When NaBiSe2 (R-3m) is calculated with PET-OMAD-S (machine-learned potential), the C44 is 24.02 GPa, the Poisson's ratio from the Hill-averaged bulk and shear moduli is 0.251, the longitudinal wave velocity of the polycrystalline aggregate is 3.240 km/s, the polycrystalline shear wave velocity is 1.867 km/s and the θD^el is 207.3 K.
We ran PBEsol on face-centered cubic iridium (at 4 GPa) and found that its C44 is 295.0 GPa, its Poisson's ratio from the Hill-averaged bulk and shear moduli is 0.244, its longitudinal wave velocity of the polycrystalline aggregate is 5.712 km/s, its polycrystalline shear wave velocity is 3.322 km/s and its θD^el is 455.8 K. Experiment gives Ir (Fm-3m) at ambient pressure a C44 of 256 GPa (single crystal, 300 K). Experiment gives Ir (fcc, Fm-3m) at ambient pressure a Poisson's ratio of 0.26 (298 K, annealed), a longitudinal speed of sound of 5380 m/s (293 K), a transverse speed of sound of 3050 m/s and a Debye temperature of 425 K (0 K).